Simulation summary

Q: What does r2SCAN on r2SCAN+rVV10 geometries give for intact adsorbed AlMe2(OiPr) on clean a-InGaZnO$_{4}$ slab (coverage 0.86 × 10¹⁴ cm⁻²) (remark: one small patch, and a learned potential made the glass)?
A: The shift of the vacuum level by the adsorbate (relative to the adsorbate-free surface) is -0.38 eV.

Task: estimate the r2SCAN on r2SCAN+rVV10 geometries result for reacted H2O2 (split into HO2 (on Hf) and H (on O)) on HfO$_{2}$($\bar{1}$11) (monoclinic, clean surface) (coverage 0.76 × 10¹⁴ cm⁻²) (remark: other products may be lower).
Answer: shift of the vacuum level by the adsorbate (relative to the adsorbate-free surface) -0.26 eV